Calculations on SiMe3Cl adsorbed on bare 4H-SiC(11-20) (coverage 0.93 per nm², reacted: split into SiC2H6Cl (on C and Si) and CH3 (on Si), 1 Si-C bond opened) with r2SCAN+rVV10 (remark: this method missed its lab check; other products may be lower) yield an energy change on reactive adsorption of the gas-phase molecule (negative if exothermic) of -3.15 eV.

Calculations on Ti replacing Ga in β-gallium(III) oxide (Ga site type: 6 × O at mean 2.00 Å, spin polarization 0 μB at q = +1 and 1 μB at q = 0) with r²SCAN (remark: the host also self-traps holes; such barriers missed their lab check, and real ones can be far lower) yield a classical hole capture barrier at charge 0 from the configuration coordinate diagram of 1.20 eV.

With r2SCAN with HSE06 band edges, we obtain for Pd replacing Y in rhombohedral yttrium oxyfluoride in R3̄m (using elemental reference phases for the atomic chemical potentials) (remark: not checked against measurements) a defect formation energy at mid-gap of 9.57 eV and a defect charge state q (EF at midgap) of -1 e.

Calculations on an O atom (in C12H27HfO3; bonded to C and Hf; one of 3 alike) of reacted Hf(OtBu)4 (split into C12H27HfO3 (on O) and C4H9O (on Mo)) on half-monolayer (2×1) phase of O in triply coordinated sites on Mo(110) (adsorption density 0.55 nm⁻²) with r2SCAN ΔSCF on r2SCAN+rVV10 geometries (remark: not checked against measurements; other products may be lower) yield a core-level O 1s binding-energy shift (relative to O bonded to C and Hf in gaseous Hf(OtBu)4, after adding the adsorbate-free surface's work function) of -0.28 eV, an initial-state part of the O 1s shift (relative to O bonded to C and Hf in gaseous Hf(OtBu)4, after adding the adsorbate-free surface's work function) of 1.13 eV and a final-state (screening) part of the O 1s shift (relative to O bonded to C and Hf in gaseous Hf(OtBu)4, after adding the adsorbate-free surface's work function) of -1.41 eV.

With r2SCAN ΔSCF on r2SCAN+rVV10 geometries, we obtain for a surface O atom (bonded to 3 Zn, and to In of the adsorbate; 0.1 Å above the adsorbate-free surface's top heavy atom; one of 2 alike) beside the adsorbed product of the step InMe3 → InMe2* + Me* on clean wurtzite ZnO(101̄0) (adsorption density 0.75 nm⁻²) (remark: its lab check passed, but had no case like this; the product may have lower forms) an O 1s core-level binding energy (CLBE, from the surface's pre-adsorption vacuum level, aligned to one measured peak) of 535.01 eV, a ΔBE(O 1s) vs. the substrate peak of -0.46 eV, an initial-state contribution to the O 1s core-level shift relative to the substrate peak of -0.43 eV and a final-state contribution to the O 1s core-level shift relative to the substrate peak of -0.03 eV.

Calculations on one impact of a neutral 50 eV Ar atom on bare amorphous Al2O3 (incident along the normal, on a line that passes 0.83 Å from O 1.5 Å below the top and 1.21 Å from Al 1.9 Å below the top, slab at 0 K) with PBEsol on r2SCAN geometries (remark: not checked against measurements; one trajectory, not a mean; a learned potential made the glass) yield a long-term energy change, relaxed Ar-bearing slab and sputtered species at rest, relative to the intact slab plus the free Ar projectile of 3.59 eV.

Calculations on Al replacing Mg in cubic CdMg₃Te₄ in P4̄3m (alloy with ordered site occupancies) with HSE yield a shortest Al–Te bond length, q = +1 of 2.64 Å and an Al off-site displacement, q = +1 of 0.01 Å.

With r2SCAN+rVV10, we obtain for the Cu monomer on Al(111) with a quarter of the first-layer atoms replaced by Pd (remark: the adatom is metastable, as it's lower once it enters or rearranges the surface; the adatom is partly embedded, or the surface buckles under it; probably depends on the cell's size; the added element's arrangement is assumed) an adatom–Al bond length (shortest) at the most stable site of 2.33 Å, an adatom height at the lowest-energy site, relative to the outermost atom of the clean surface of 0.71 Å and an abs(ms) of the adatom from Hirshfeld partitioning, lowest-energy adsorption site of 0.00 μ_B.

With r²SCAN, we obtain for an O atom (bonded to 1 In and 2 Ga; 2.99 Å from the defect) at an O vacancy (charge 0; the missing O was bonded to 1 In and 2 Ga; nearest metals Ga at 1.3 Å, Ga at 1.8 Å, In at 2.4 Å, Ga at 3.3 Å and Ga at 3.6 Å) in In-Ga-O in the amorphous phase (In:Ga at. ratio 1:5) (remark: not checked against measurements; a learned potential made the glass; with the core hole its sign may differ) an O 1s XPS binding energy shift (initial-state approximation) referenced to the mean of all O sites in the defect-free film of -0.59 eV and an initial-state contribution to the O 1s binding energy shift, referenced to the same atom with no defect present of -0.24 eV.

Calculations on the band of the S-C stretch of CH2 bonded to C and S (one mode per cell) at the reacting site after the step OH* + EtSH → SEt* + H2O on hydroxylated (1̄11)-oriented monoclinic HfO₂ surface with 2.3 × 10¹⁴ terminal and 2.3 × 10¹⁴ bridging OH per cm² (lateral cell size 1.3 nm²) with rev-vdW-DF2 (remark: such values missed their lab check in r2SCAN+rVV10; the product may have lower forms) yield a wave number (harmonic) of 642 cm-1.

Calculations on a Ti interstitial in α-beryllium oxide with HSE (remark: a lower state may be missing; the guest may have taken a host atom's site; this method missed its lab check on levels) yield a ZPL (h⁺ capture at q = +1) of 5.30 eV, a reorganization energy for hole capture by the q = +1 defect of 1.39 eV, a mean phonon energy Eph for capture of a hole by the +1 charge state of 106 meV, a lower bound on the electron–phonon coupling strength (Huang–Rhys S) for hole capture at defect charge +1 of 13.1, a classical barrier for nonradiative hole capture in charge state +1 of 2.74 eV and a vertical emission energy for radiative hole capture by the +1 state of 3.91 eV.

Calculations on the H-transfer step from adsorbed CH₂C(O)CHC(CH₂)O to the Rh(100) surface, CH₂C(O)CHC(CH₂)O* → CH₂C(O)CHC(CH)O* + H* with rev-vdW-DF2 (remark: this method missed its lab check) yield an ETS − EIS, with the adsorbed reactant as initial state of 0.77 eV.

With r2SCAN-D4//ωB97X-D3(BJ), we obtain for the gas-phase dissociative ionization e⁻ + Ni(CO)2(NCMe) → Ni(CO)2 + MeCN⁺ + 2 e⁻ (NCMe: acetonitrile) (remark: not checked against measurements) a reaction threshold energy from thermochemistry at 0 K of 12.97 eV.

With PBE0-D3(BJ) on r2SCAN+rVV10 geometries, we obtain for the reaction Sn-O + H2 → Sn-H + H-O of one molecule with one Sn-O bond in a-SnO₂ (one bond selected for low ETS, r = 2.05 Å, CN(attacked Sn) = 5 O, CN(leaving O) = 3 Sn, θ(Sn–O–Sn) = 102° and 131° relative to the bond) (remark: a learned potential made the glass; reducing the cations instead may be far more favourable; the attacked bond doesn't fully break) a calculated Γ-point band gap of the product supercell of 3.12 eV.

With LAK on r2SCAN geometries, we obtain for an O atom (bonded to 2 In, 1 Ga and 1 Zn; 3.37 Å from the defect) at an O vacancy with one H 4.3 Å away (charge +1; as H on metal; the missing O was bonded to 2 In and 1 Ga; the metals nearest to the vacant site are Ga at 1.9 Å, In at 2.4 Å, In at 2.9 Å, Zn at 3.3 Å and Zn at 4.0 Å) in amorphous InGaZnO4 of low density (4.75 g/cm³) (remark: such values missed their lab check; a learned potential made the glass; the sign means little, as η is near 1) an electric quadrupole coupling constant C_Q of the O-17 nucleus of 0.70 MHz.

Calculations on the reaction TiCp2(NH)* → TiCp2* + NH* on N/Ti-terminated TiN(100) with harmonic transition-state theory on optB88-vdW//rev-vdW-DF2 (remark: the same calculation in rev-vdW-DF2 missed its lab check on barriers) yield a lg(k_fwd/s⁻¹) at 200 °C of -11.7, a lg(k_fwd/s⁻¹) at 300 °C of -7.3, a lg(k_fwd/s⁻¹) at 400 °C of -4.1 and a log10 of the reverse rate constant in s⁻¹ at 300 °C, per site at unit coverages of 10.9.